DFT results

Task: estimate the DFT-HSE06 result for the (110) surface of Pt5Au (P4/mmm) (5.9 Å film) (remark: doubtful).
Answer: N(E) within ~0.2 eV of E_F 0.787 states/eV per atom

Task: estimate the DFT-PBEsol result for Ti4Ir2Co(10-11) surface (#166) (10.9 Å thick layer).
Answer: N(E) within ~0.2 eV of E_F 1.002 states/eV per atom and largest on-site spin moment 0.000 Bohr magnetons